Computed values

| crystal | symmetry | method | ⟨d⟩ from the Na site to its 12 NNs [Å] |
|---|---|---|---|
| RbNaI₂O₆ | Pm | HSE06 | 3.176 |
| Na₂TeBr₃Cl₃ | Cm | r²SCAN | 3.689 |